RPBE//r²SCAN+rVV10 predicts that the etch step (*N)2(*NH)SiBr + H2O(g) → (*N)2(*NH)Si(OH) + HBr(g) (H2O replacing Br) on β-Si3N4(0001) with NH2 and NH coverages of 6.0 and 6.0 nm⁻² (1.50 nm² cell) (remark: r2SCAN+rVV10 missed its lab check on barriers; the saddle may be that of another motion) has an E_act (adsorbed reactants → TS) of 1.16 eV, an E(TS) − E(separated reactants) of 1.12 eV and a reverse barrier from the adsorbed products of 1.25 eV.
RPBE//r²SCAN+rVV10 gives the reaction (O)2Zr(NMe2)2* + H2O → (O)2Zr(NMe2)(OH)* + HNMe2 (co-reactant's ligand exchange; following O-H* + Zr(NMe2)4 → O-Zr(NMe2)3* + HNMe2 and then O-H* + O-Zr(NMe2)3* → (O)2Zr(NMe2)2* + HNMe2; the grafted Zr is bonded to two O and one OH of the surface) on non-crystalline SiO2 bearing 4.1 surface OH groups per nm² (1.45 nm² cell) (remark: r2SCAN+rVV10 missed its lab check on barriers; a barrierless path may exist; one patch of a glass that a learned potential made) an E_act (adsorbed reactants → TS) of 0.77 eV, a ΔE‡ relative to separated reactants of 0.32 eV, a reverse barrier from the adsorbed products of 1.72 eV and a maximum rise in energy from any state to a later one on the full reaction and desorption profile of 0.77 eV.
r²SCAN+rVV10 predicts that the reaction Si3H8(g) → Si2H5* + SiH3* (dissociative adsorption) at two top atoms that face each other across a trough (bare Si and bare Si) on otherwise H-covered Si(110) (1.25 nm² cell) (remark: this method missed its lab check on barriers) has a barrier height referenced to the adsorbed state of 0.43 eV, an apparent activation energy (TS relative to the separated reactants) of 0.08 eV, a ΔE‡_rev of 2.59 eV and an overall energy barrier (largest rise from any state to a later one) of 0.43 eV.
rev-vdW-DF2//r²SCAN+rVV10 gives the reaction C2H2(g) → C2H2* (addition to dangling bonds; one C atom bonds to each site) at the two atoms of one dimer (bare Ge and bare Ge) on otherwise Cl-covered Ge(001)-2×1 (2.56 nm² cell) (remark: r2SCAN+rVV10 missed its lab check on barriers) a barrier height referenced to the adsorbed state of 0.29 eV, an apparent activation energy (TS relative to the separated reactants) of -0.49 eV and a ΔE‡_rev of 1.31 eV.
ωB97M-V//r²SCAN+rVV10 predicts that the etch step (*C)2CF2 + H(g) → (*C)CHF2 + *C• (H• breaking the C-C back bond; once the site has reacted with 1 F2) on 2×1 dimer-reconstructed diamond(100) surface, one F per dimer atom (1.01 nm² cell) (remark: r2SCAN+rVV10 missed its lab check on barriers; semilocal DFT tends to lower or remove radicals' barriers) has an E(TS) − E(adsorbed state) of 1.77 eV, an energy of the transition state relative to the isolated reactants of 1.78 eV, an activation barrier in the reverse direction of 3.83 eV and an overall barrier (largest rise from any state to a later one) of 1.78 eV.